First-principles data

Task: estimate the r²SCAN+rVV10 result for montroydite (HgO) [Pnma] (-0.75% uniaxial strain along [100]).
Answer: strain energy per atom 0.278 meV atom⁻¹ and uniaxial normal stress (compression negative) -0.675 GPa

Q: What does GGA-PBEsol give for Fe2Co2Al3Si [No. 123] (-1% uniaxial strain along [001])?
A: The magnetization M is 0.11 μ_B/atom.